compound	symmetry	case	functional	remark	result	measured
monoclinic FeAlO(PO4)	P2_1/c, monoclinic	-	r2SCAN+U	the magnetic order is undecided	net spin moment 0.00 μB/atom	-
Bi2GaSe4	R-3m	(0001) surface	optB88-vdW	-	electron work function 5.38 eV	-
monoclinic CsSbI4(24-1) surface	C2/c, monoclinic	-	r2SCAN+rVV10	-	surface formation energy 0.16 J/m²	-
monoclinic palladium selenite (PdSeO3)	P2_1/m, monoclinic	-	r2SCAN+rVV10	-	shear modulus 14 GPa; Young's modulus E 36 GPa	-
tetragonal ZrBe16Ge7Si8P32	I-4, tetragonal	-	r2SCANh	-	V/N 17.2 Å3/atom	-
monoclinic lithium hafnate (Li2HfO3)	C2/m, monoclinic	-	r2SCAN+rVV10	-	calculated density 6.35 g/cm^3; signed distance to the hull of all other phases (positive above) 11 meV per atom; atomisation energy per atom 6.13 eV atom⁻¹	Li2HfO3 (Cc): density = 6.54 g/cm³ (directly measured, not X-ray density)
rhombohedral Ca2Zn6Al	R-3m, rhombohedral	-	r2SCAN+rVV10	-	weighted surface energy of the Wulff shape 1.13 J/m²; largest {hkl} Wulff area fraction 38 %; ECS flatness 1; elongation of the Wulff polyhedron 1.04; sphericity Ψ of the equilibrium particle shape 0.97; formation energy of a 5-nanometer particle -0.108 eV atom⁻¹	-
alpha-tungsten disilicide(110) surface	-	-	the study of a molecule's splitting in DFT (r2SCAN, on a path from the gas that only a learned potential relaxed)	on (110)	dissociative adsorption barrier of gas-phase CO2 (r2SCAN) 0.00 eV	-
tetragonal La2Cu2In	P4/mbm, tetragonal	-	DFT (r2SCAN)	-	calculated bandgap energy 0.00 eV	-
monoclinic NiAl15W8O48	C2, monoclinic	-	hybrid DFT (HSE06)	-	calculated density 6.73 g/cm^3; signed distance to the hull of all other phases (positive above) 81 meV per atom	-
monoclinic ordered Ga0.75Al0.25N	Cm, monoclinic	-	r2SCANh	-	enthalpy of formation -0.92 eV atom⁻¹	-
monoclinic Sn5Te7	C2/m, monoclinic	H_i defect	r2SCAN+rVV10	-	interstitial hydrogen binding energy -0.42 eV; ΔV on adding one H atom 7.7 Å3; change in the cell's net magnetic moment due to a single hydrogen interstitial 0.00 μB	-
SrLaAuSi3	Fmmm	-	DFT (r2SCAN)	-	calculated density 6.14 g/cm^3; signed distance to the hull of all other phases (positive above) 0 meV per atom; atomisation energy per atom 4.66 eV atom⁻¹; D(EF) 0.42 per eV per atom	-
MgAl2GeN4	I-42m	neutral Al vacancy, Al-rich	DFT (r2SCAN)	-	defect formation enthalpy ΔHf 9.35 eV	-
monoclinic LiAg3Mn2O6(13-1) surface	C2/m, monoclinic	on: cation, u: Mn 4	r2SCAN+U with 4 eV on Mn	with the H2O split	E_ads(H2O) on a metal or metalloid ion -1.37 eV; adsorption energy difference (H2O minus NH3) at a metal or metalloid cation site -0.33 eV	-
perovskite calcium zirconium sulfide	Pnma, orthorhombic	-	DFT (r2SCAN)	-	r2SCAN high-frequency relative permittivity 8.23	-
triclinic AuInF6	P-1, triclinic	spin-restricted	DFT (r2SCAN)	-	calculated density 6.07 g/cm^3; atomisation energy per atom 3.29 eV atom⁻¹	-
monoclinic ordered AgInSe0.5S1.5(101) surface	C2, monoclinic	-	DFT (r2SCAN)	-	adsorption energy of the undissociated H2 molecule with the r²SCAN meta-GGA -0.07 eV	-
Pb16Zn4HfTi3Nb8O48	Cm	-	G0W0 with spin-orbit coupling	-	calculated bandgap energy 3.13 eV	-
orthorhombic CuCdVO4(010) surface	Cmcm, orthorhombic	-	DFT-PBEsol	-	surface formation energy 0.40 J/m²	-
Ba7Bi3O2	I4/mmm	-	DFT (r2SCAN)	-	calculated density 6.30 g/cm^3; signed distance to the hull of all other phases (positive above) 28 meV per atom; atomisation energy per atom 3.93 eV atom⁻¹; D(EF) 0.38 per eV per atom	-
rhombohedral CrSe7F48(02-21) surface	R-3, rhombohedral	spin-restricted	r2SCAN+rVV10	-	surface formation energy 0.12 J/m²	-
γ′-Fe3PtN(111) surface	-	-	DFT (r2SCAN)	-	electron work function 5.30 eV	-
tetragonal Sc5SiSe4	I4/m, tetragonal	-	DFT (r2SCAN)	-	calculated density 4.61 g/cm^3; signed distance to the hull of all other phases (positive above) 4 meV per atom; atomisation energy per atom 5.16 eV atom⁻¹; D(EF) 0.48 per eV per atom	-